First-principles data

Crystal	Symmetry	Method	Result
Zr<sub>2</sub>HCl<sub>6</sub>	Amm2, orthorhombic	r²SCAN, from the Fermi surface	mean plasma frequency 1.97 eV
YCuO<sub>2</sub>	P4/nmm, tetragonal	r2SCAN meta-GGA	density 6.13 g/cm³; energy above competing phases 444 meV/atom; cohesive energy 5.59 eV/atom
Sn<sub>2</sub>(BO<sub>3</sub>)Cl	P321, trigonal	Pollmann-Büttner model on r²SCAN+rVV10, with the ions' screening, across the indirect gap	binding energy of the indirect exciton with the ions' screening 0.1706 eV
sulvanite-type copper tantalum sulfide	-	r²SCAN+rVV10	lowest optical vibration at Γ 85 cm⁻¹; highest vibration at Γ, with the longitudinal shift 421 cm⁻¹
BeGeP2	I-42d	r2SCAN meta-GGA	volume 17.5 Å³/atom
AgGaCl4	P-42c	r²SCAN+D4	magnetic moment 0.00 μB/atom
LiBeAs	P4/nmm, tetragonal	DD-r²SCANH with spin-orbit coupling	excess of the least direct gap over the band gap by DD-r2SCANH 0.34 eV
YRh3H	Pm-3m	r2SCAN meta-GGA	plasma energy in r2SCAN 5.72 eV; resistivity at 300 K of a square wire 8 nm wide in r2SCAN 27.8 μΩ cm; phonon-limited resistivity at 77 K by Ziman's formula in r2SCAN 2.30 μΩ cm; rise of the phonon-limited resistivity with temperature at 300 K in r2SCAN 0.392 % per K; Drude lifetime of the electrons at 300 K 8.0 fs; ratio of the highest to the lowest resistivity by direction in r2SCAN 1